Formula & Symmetry & System & Theory & Remark & Result \\
\hline
monoclinic hafnium oxide & - & lanthanum-copper pair (La_Hf–Cu_i), charge -2, atom: O with 1 Cu at 2.00 Å, 2 Hf at 2.07 to 2.13 Å, 1 La at 2.43 Å and 1 O at 2.59 Å, 2.0 Å from the defect & r²SCAN & - & net Bader charge on O in the ground state -1.26 e; shift in the QTAIM atomic charge of O from its value in the defect-free crystal 0.04 e \\
ordered Hf0.5Zr0.5O2 & Pc & tantalum-vacancy pair (Ta_Hf–V_O), ferroelectric orthorhombic phase with alternating (001) planes of Hf and Zr, q = +1, at the O site neighboring 2 Hf at 2.13–2.25 Å and 2 Zr at 2.13–2.26 Å & r²SCAN & - & q_Bader(O) for one atom 4.5 Å from the defect center -1.32 e \\
m-zirconia & - & fluorine-gallium pair (F_O–Ga_Zr), q = 0, 3-fold coordinated O site, host O–Zr bond lengths 2.05–2.16 Å & r²SCAN & - & average Bader charge of 2 O atoms 2.1 Å from the defect center -1.29 e; average Bader charge of 2 O atoms 2.4 Å from the defect center -1.33 e; q_Bader(O) for one atom 2.6 Å from the defect center -1.34 e; q_Bader(Zr) for one atom 3.0 Å from the defect center 2.67 e; q_Bader(O) for one atom 3.1 Å from the defect center -1.35 e; q_Bader(Zr) for one atom 3.2 Å from the defect center 2.68 e \\
α-cristobalite SiO2(101) surface with 4.9 single silanol groups per nm² & - & surface O atom (bonded to H and Si, and to Ni of the adsorbate; 0.1 Å below the adsorbate-free surface's top heavy atom) beside the adsorbed product of the step O-H* + Ni(acac)2 → O-Ni(acac)* + Hacac, adsorbed at an areal density of 0.61/nm² & r2SCAN on r2SCAN+rVV10 geometries & the product may have lower forms & O Bader charge (ground state) -1.47 e; O Bader charge (core-hole state, incl. hole charge) -1.02 e \\